RPBE on rev-vdW-DF2 geometries gives one Ti atom on free-standing pristine monolayer 1H-TaS2 (remark: not checked against measurements) a barrier to pass through the sheet from where it lands of 3.64 eV.
HSE06+rVV10 on r2SCAN+rVV10 geometries gives one Ti atom on free-standing pristine monolayer 1H-MoS2, at 2% biaxial tension (remark: not checked against measurements; assumes that the spin changes freely) a barrier to pass through the sheet from where it lands of 0.96 eV.
rev-vdW-DF2 on r2SCAN+rVV10 geometries gives single Co atom on freestanding 1T-SnS<sub>2</sub> monolayer with two S vacancies at nearest sites on opposite faces (remark: not checked against measurements) a barrier to pass through the sheet from where it lands of 1.79 eV.
rev-vdW-DF2 on r2SCAN+rVV10 geometries gives one Ti atom on free-standing monolayer graphene with a V2 defect singly H-terminated at all 4 rim sites (remark: not checked against measurements; leaving the opening costs more) a barrier to pass through the sheet from where it lands of 0.44 eV.
rev-vdW-DF2 on r2SCAN+rVV10 geometries predicts that single Ni atom on free-standing ML 1H-MoS<sub>2</sub> with a pair of nearest-neighbour vacant S columns (remark: not checked against measurements) has a barrier to pass through the sheet from where it lands of 1.56 eV.
r2SCAN+rVV10 gives Nb adatom on porous free-standing graphene lacking one six-atom ring, with 6 in-plane N atoms taking the place of the rim atoms (remark: not checked against measurements; the atom falls into the opening, which then holds it; leaving the opening costs more) a barrier to pass through the sheet from where it lands of 0.00 eV.
r2SCAN+rVV10 gives single K atom on freestanding 1H-MoS<sub>2</sub> monolayer with an S divacancy formed by removing the top and bottom S atoms of one column (remark: not checked against measurements) a barrier to pass through the sheet from where it lands of 7.79 eV.
r2SCAN+rVV10 predicts that single Zn atom on freestanding monolayer h-BN with one B vacancy (remark: not checked against measurements; leaving the opening costs more) has a barrier to pass through the sheet from where it lands of 0.60 eV.
rev-vdW-DF2 on r2SCAN+rVV10 geometries predicts that single Sb atom on freestanding monolayer h-BN with one N vacancy (remark: not checked against measurements) has a barrier to pass through the sheet from where it lands (from above) of 6.40 eV and a barrier to pass through the sheet from where it lands (from below) of 6.40 eV.
r2SCAN+rVV10 predicts that one lead adatom on free-standing graphene bearing a Stone-Wales defect (remark: not checked against measurements) has a barrier to pass through the sheet from where it lands of 8.37 eV.
rev-vdW-DF2 on r2SCAN+rVV10 geometries gives one Co atom on free-standing monolayer h-BN with a 21.8° tilt boundary of pentagons and heptagons, with B-B bonds (remark: not checked against measurements; assumes that the spin changes freely) a barrier to pass through the sheet from where it lands (from above) of 1.07 eV and a barrier to pass through the sheet from where it lands (from below) of 0.72 eV.
r2SCAN+rVV10 gives one Ta atom on free-standing monolayer h-BN with a six-atom hole (one ring) (remark: not checked against measurements; the atom falls into the opening, which then holds it; leaving the opening costs more) a barrier to pass through the sheet from where it lands of 0.00 eV.